transition-state theory on rev-vdW-DF2//r2SCAN+rVV10 predicts that dicarbonyl(cyclopentadienyl)(ethyl)ruthenium adsorbed on a full inhibitor layer of (dimethylamino)trimethylsilane (bound by SiMe3(NMe2) → SiC5H14N* + ½ H2; 1.9 per nm²), less one molecule per cell, on Ru (0001), bare (supercell area 1.57 nm², p_gas = 10 Pa) (remark: not checked against measurements; with estimated vibrations) has a lg θ_eq for molecular adsorption at 250 °C, with no reactions considered of 0.0. transition-state theory on rev-vdW-DF2//r2SCAN+rVV10 predicts that MoCl5 adsorbed on a full inhibitor layer of N,N-dimethylaniline (bound by PhNMe2 → C8H10N* + ½ H2; 2.0 per nm²) on W (110), bare (supercell area 1.48 nm², p_gas = 10 Pa) (remark: not checked against measurements; the adsorbed precursor is ionized, so this holds only at about one per cell; with estimated vibrations) has a lg θ_eq for molecular adsorption at 400 °C, with no reactions considered of 0.0. transition-state theory on r2SCAN+rVV10 predicts that tricarbonyl(trimethylenemethane)ruthenium adsorbed on a full inhibitor layer of bis(dimethylamino)dimethylsilane (bound by SiMe2(NMe2)2 → SiC6H17N2* + ½ H2; 2.0 per nm²), less one molecule per cell, on Mo (110), bare (supercell area 1.54 nm², p_gas = 10 Pa) (remark: not checked against measurements; the adsorbed molecule has taken so much charge that it has all but reacted; the inhibitors move aside, over an unknown barrier; with estimated vibrations) has a lg θ_eq for molecular adsorption at 250 °C, with no reactions considered of 0.0. transition-state theory on r2SCAN+rVV10 gives Mo(C6H6)2 adsorbed on hydroxylated (1̄11) surface of monoclinic ZrO₂, with 4.5 bridging OH groups per nm² (supercell area 1.33 nm², p_gas = 10 Pa) (remark: not checked against measurements; a structure isn't fully relaxed) a lg θ_eq for molecular adsorption at 250 °C, with no reactions considered of -4.5. transition-state theory on r2SCAN+rVV10 predicts that (cyclopentadienyl)tris(dimethylamido)hafnium adsorbed on a full inhibitor layer of butyl(dimethylamino)dimethylsilane (bound by SiMe2(nBu)(NMe2) + H* → SiC6H15* + C2H7N; 2.1 per nm²), less one molecule per cell, on amorphous SiO2 with 4.1 OH per nm² (1.45 nm² cell, gas at 10 Pa) (remark: not checked against measurements; one patch of a glass that a learned potential made; the slab has a lower form; with estimated vibrations) has a lg θ_eq for molecular adsorption at 250 °C, with no reactions considered of -6.0. transition-state theory on HSE06-D3(BJ)//r2SCAN+rVV10 gives H2 adsorbed on a full inhibitor layer of trichloro(propyl)silane (bound by Si(nPr)Cl3 + H* → SiC3H7Cl2* + HCl; 2.7 per nm²) on amorphous Al₂O₃ film surface with an areal OH density of 7.2/nm² (supercell area 1.11 nm², p_gas = 10 Pa) (remark: r2SCAN+rVV10 missed its lab check on layers' densities and losses; one patch of a glass that a learned potential made; the slab has a lower form) a lg θ_eq for molecular adsorption at 250 °C, with no reactions considered of -7.1. transition-state theory on r2SCAN+rVV10 predicts that tricarbonyl(trimethylenemethane)ruthenium adsorbed on a full inhibitor layer of HCOOH (bound by HCOOH + NH2* → CHO2* + NH3; 4.3 per nm²) on amorphous Si₃N₄ with 4.3 NH₂ and 4.3 NH per 100 Å² of surface (supercell area 1.16 nm², p_gas = 10 Pa) (remark: not checked against measurements; one patch of a glass that a learned potential made; the slab has a lower form; with estimated vibrations) has a lg θ_eq for molecular adsorption at 250 °C, with no reactions considered of -8.4. transition-state theory on optB88-vdW//r2SCAN+rVV10 predicts that tetrakis(tert-butoxo)hafnium adsorbed on a full inhibitor layer of pyridine (bound by pyridine → C5H4N* + ½ H2; 4.7 per nm²) on Cu (111), bare (supercell area 1.48 nm², p_gas = 10 Pa) (remark: not checked against measurements; with estimated vibrations) has a lg θ_eq for molecular adsorption at 250 °C, with no reactions considered of -6.6. transition-state theory on r2SCAN+rVV10 gives HfCl4 adsorbed on a full inhibitor layer of ethanol (bound by EtOH → C2H5O* + ½ H2; 5.4 per nm²), less one molecule per cell, on Co (0001), bare (supercell area 1.47 nm², p_gas = 10 Pa) (remark: not checked against measurements; it binds more strongly between the inhibitors; rates may be too high at low temperature; the reference layer relaxed to a lower form; with estimated vibrations) a lg θ_eq for molecular adsorption at 250 °C, with no reactions considered of -9.9. transition-state theory on optB88-vdW//r2SCAN+rVV10 predicts that RuO4 adsorbed on a full inhibitor layer of HCOOH (bound by HCOOH → CHO2* + ½ H2; 5.6 per nm²), less one molecule per cell, on bare (100) face of TiN (supercell area 1.78 nm², p_gas = 10 Pa) (remark: not checked against measurements; with estimated vibrations) has a lg θ_eq for molecular adsorption at 250 °C, with no reactions considered of 0.0. transition-state theory on optB88-vdW//r2SCAN+rVV10 gives trichloro(cyclopentadienyl)hafnium adsorbed on amorphous HfO2 with 6.7 OH per nm² (1.19 nm² cell, gas at 10 Pa) (remark: not checked against measurements; one patch of a glass that a learned potential made) a lg θ_eq for molecular adsorption at 250 °C, with no reactions considered of 0.0. transition-state theory on rev-vdW-DF2//r2SCAN+rVV10 gives tricarbonyl(trimethylenemethane)ruthenium adsorbed on a full inhibitor layer of acetic acid (bound by AcOH + OH* → C2H3O2* + H2O; 5.6 per nm²), less one molecule per cell, on Cu₂O(100) with bridging OH at an areal density of 5.6/nm², standing in for copper's native oxide (supercell area 1.43 nm², p_gas = 10 Pa) (remark: not checked against measurements; with estimated vibrations) a lg θ_eq for molecular adsorption at 250 °C, with no reactions considered of -9.0. transition-state theory on optB88-vdW//r2SCAN+rVV10 gives SiHCl3 adsorbed on Cl-passivated Si(100)-2×1 with each dimer atom bonded to one Cl (supercell area 1.18 nm², p_gas = 10 Pa) (remark: not checked against measurements) a lg θ_eq for molecular adsorption at 250 °C, with no reactions considered of -9.0. transition-state theory on optB88-vdW//r2SCAN+rVV10 gives Mo(C6H6)2 adsorbed on amorphous Ta₂O₅ film surface with an areal OH density of 4.7/nm² (supercell area 1.27 nm², p_gas = 10 Pa) (remark: not checked against measurements; a structure isn't fully relaxed; one patch of a glass that a learned potential made; the slab has a lower form) a lg θ_eq for molecular adsorption at 250 °C, with no reactions considered of -1.5. transition-state theory on r2SCAN+rVV10 gives tetrakis(dimethylamido)hafnium adsorbed on a full inhibitor layer of bis(dimethylamino)dimethylsilane (bound by SiMe2(NMe2)2 + H* → SiC4H12N* + C2H7N; 2.0 per nm²) on amorphous TiO₂ film surface with an areal OH density of 4.1/nm² (supercell area 1.46 nm², p_gas = 10 Pa) (remark: not checked against measurements; one patch of a glass that a learned potential made; with estimated vibrations) a lg θ_eq for molecular adsorption at 250 °C, with no reactions considered of -7.7. transition-state theory on rev-vdW-DF2//r2SCAN+rVV10 predicts that (dimethylamino)trimethylsilane adsorbed on bare Si-Co-Si-terminated CoSi₂(111) surface (supercell area 1.10 nm², p_gas = 10 Pa) (remark: not checked against measurements) has a lg θ_eq for molecular adsorption at 250 °C, with no reactions considered of -7.2. transition-state theory on r2SCAN+rVV10 gives SiH2Cl2 adsorbed on bare Si0.5Ge0.5(100), with buckled dimers (p(2×2)) (1.22 nm² cell, gas at 10 Pa) (remark: not checked against measurements; a lower, reacted state exists; one random arrangement of the alloy) a lg θ_eq for molecular adsorption at 250 °C, with no reactions considered of -8.0. transition-state theory on HSE06-D3(BJ)//r2SCAN+rVV10 predicts that aniline adsorbed on OH-terminated a-MoO₃ (4.1 OH/nm²) as a model for molybdenum native oxide (supercell area 1.46 nm², p_gas = 10 Pa) (remark: not checked against measurements; an electron probably moves on adsorption; one patch of a glass that a learned potential made; the adsorbed molecule is an ion) has a lg θ_eq for molecular adsorption at 250 °C, with no reactions considered of -0.4.